- corundum (alumina), N–N defect pair (N_O–N_O), charge -1, spin 1/2, about C1 symmetry, nucleus: Al with 5 O at 1.87 to 1.98 Å and 1 N at 1.99 Å, 4.58 Å from the atom with the most spin: PBEsol on HSE06 geometries ²⁷Al C_Q -2.18 MHz, local spin population from Voronoi analysis 0.031 electrons